DFT results

crystal  space group  case  functional  remark  formation energy [eV/atom]
W$_7$Ta  Cmmm  -  DFT (r2SCAN)  -  -0.05
ordered CdSe$_{0.8}$Te$_{0.2}$  I4/mmm  -  DFT (r2SCAN)  -  -0.58
Ag$_2$Au$_5$V  I4/mmm  -  hybrid DFT (HSE06)  doubtful: it includes the strain energy of another functional's geometry  -0.10
RuNiCo$_2$Mo$_4$  Pmm2  -  DFT (PBEsol)  -  0.02
Mg2Pb2ZnSe5  Imm2  -  DFT (r2SCAN)  -  -0.87
GaSn$_4$S$_8$  F$\bar{4}$3m  -  LAK  doubtful: it includes the strain energy of another functional's geometry  -0.43
CuSrTeF  P4/nmm  -  hybrid DFT (HSE06)  -  -2.11
PbH$_4$O$_2$Br$_2$  C2/m  -  MACE-MPA-0 (machine-learned potential)  doubtful: it relaxed to a cell whose proportions differ from the given one's by over 8%  -1.14
MgHg2ZnTe4  I-4  -  vdW-DF-C09  -  -0.31
AsOF  P2$_1$  starting from the P1 structure  DFT (LDA)  doubtful: it includes the strain energy of another functional's geometry  -1.76
SnSSe  Pmc2$_1$  -  MACE-MPA-0+D3(BJ) (machine-learned potential)  -  -0.48
Ge$_3$TeS$_3$Se$_2$  P3m1  -  PET-MAD-S 1.6 (machine-learned potential)  doubtful: it includes the strain energy of another functional's geometry  -0.15
Ti2Cu6B  Fm-3m  -  DFT (r2SCAN)  -  0.13
ordered CaTe$_{0.75}$S$_{0.25}$  Pm$\bar{3}$m  -  DFT (PBEsol)  -  -1.72
Mo$_2$VHfN$_2$  Amm2  -  DFT (r2SCAN)  -  -0.72
TlRhRuTi  F$\bar{4}$3m  -  hybrid DFT (HSE06)  -  -0.49
Cr4Fe2PtNi3  P4mm  -  DFT (r2SCAN)  doubtful: it relaxed to a cell whose proportions differ from the given one's by over 8%  0.22
ordered Sn$_{0.125}$Ge$_{0.75}$Si$_{0.125}$  Amm2  -  DFT (PBEsol)  -  0.04
VNbHfTe$_6$  P3m1  -  optB88-vdW  doubtful: it includes the strain energy of another functional's geometry  -0.49
WMn$_3$O$_8$  P2  -  DFT (PBEsol)  not the ground state  -1.86
Pd$_4$CuSe  C2/m  -  WC  doubtful: it includes the strain energy of another functional's geometry  -0.06
Al$_2$GaScN$_4$  P1  -  r²SCAN+rVV10  doubtful: it includes the strain energy of another functional's geometry  -1.43
BiPd$_2$Te$_3$  P$\bar{3}$m1  -  TPSS  doubtful: it includes the strain energy of another functional's geometry  -0.29
TaTl$_2$NaSe$_4$  I$\bar{4}$2m  -  DFT (PBEsol)  -  -0.65